DFT results

1. tetragonal PbO in P4/nmm, Rh-on-Pb substitution (Rh_Pb), substitution level 1/16: rVV10 a-axis lattice constant 4.083 Å, unit-cell parameter c 4.914 Å, average distance from the impurity site to the 4 nearest atoms 2.031 Å, volume change per atom -1.485 %
2. YCu2Al3 in P6/mmm, Ca substituting for Y, 1 in 6: r²SCAN a-axis lattice constant 5.329 Å, unit-cell parameter c 4.025 Å, average distance from the impurity site to the 18 nearest atoms 3.259 Å, volume change per atom 0.446 %